Computed values

| crystal | space group | case | method | remark | highest zone-center phonon frequency [cm-1] |
|---|---|---|---|---|---|
| Cr1 N1 Nb1 | P4/nmm | applied [100]–[001] shear of +1.5% | DFT (r2SCAN) | without LO-TO splitting | 574 |
| hexagonal InFeO3 | - | at a pressure of 3 GPa | DFT (r2SCAN) | not the ground state; without LO-TO splitting | 658 |